With r2SCAN, we obtain for the SrCuO6I(11-20) surface (P312, No. 149) (7.7-Å-thick slab) (remark: doubtful: the cell's symmetry or starting geometry may have kept it from a lower structure) a computed bandgap energy of 0.00 eV.
Calculations on the CaMnSb2(101) surface (P4/nmm, No. 129) (7.9-Å-thick slab) with PBEsol+SOC (remark: not the ground state) yield a total magnetic moment per atom of 0.57 μB per atom.
With r2SCAN50, we obtain for neutral v_{La} in LiLa2MoO6 (P21/c, No. 14) (40-atom simulation cell) (remark: doubtful) a computed widest DOS gap near the Fermi level E_F of 5.181 eV.
With HSE06, we obtain for Zn_{Ga} (site 2 of 4) in Ga3PSb2 (Pmm2, No. 25) (1 out of 12) a computed widest DOS gap near the Fermi level E_F of 0.727 eV and a computed highest occupied to lowest unoccupied eigenvalue gap of 0.000 eV.
Calculations on Si_{P} (site 3 of 5) in In5GaP5Sb (Pmm2, No. 25) (1 out of 20) with DD-PBE0 (remark: doubtful) yield a computed widest DOS gap near the Fermi level E_F of 0.249 eV and a M_tot per cell of 1 μ_B.
With PBEsol, we obtain for Hf2TiCrN4 (I-4m2, No. 119) (remark: without LO-TO splitting) an ω_max(Γ) of 564 1/cm.
Calculations on the Sr2Zn3As2O2(100) surface (I4/mmm, No. 139) (8.1-Å-thick slab) with PET-OMat-S (machine-learned potential) yield a surface energy per unit area of 0.75 J/m2.
Calculations on Cs5F4Cl (C2/m, No. 12) with r2SCAN yield a formation enthalpy of -2.71 eV/atom.